Computed values

HSE run on monoclinic HfO2, Ru(i), charge +1, spin 1/2, about Ci symmetry, nucleus: Hf with 7 O at 2.03 to 2.28 Å, 3.3 Å from the atom with the most spin, mean of 2 alike (remark: hardly checked against measurements for such a metal; the isotropic part lacks core polarization) finished: smallest-magnitude principal value of the ¹⁷⁷Hf hyperfine tensor = -1.08 MHz, ¹⁷⁷Hf principal hyperfine coupling constant (middle by magnitude) = -1.22 MHz, hafnium-177 hyperfine interaction tensor eigenvalue farthest from zero = -1.37 MHz